Al2Fe4TiW (space group P4/mmm), (111) surface, nonmagnetic calculation by r2SCAN meta-GGA -> work function 4.1 eV
Co5Si (space group P63/mmc), (10-10) surface by r2SCAN meta-GGA -> work function 4.7 eV